{"formula": "amorphous InGaZnO4", "case": "O atom (bonded to 1 In, 1 Ga and 1 Zn; 3.49 Å from the defect) at an O vacancy (charge +2; the missing O was bonded to 3 In; nearest metals In at 2.1 Å, In at 2.2 Å, In at 2.2 Å, Zn at 3.0 Å and In at 3.2 Å)", "xc": "r²SCAN", "remark": "not checked against measurements; a learned potential made the glass; without the cell's charged background, about 0.2 eV higher per unit of positive charge; with the core hole its sign may differ", "initial-state oxygen 1s core-electron binding energy minus its mean value in the film without defects [eV]": -0.59, "initial-state O 1s core-level binding energy shift relative to the same atom in the defect-free structure [eV]": -0.11}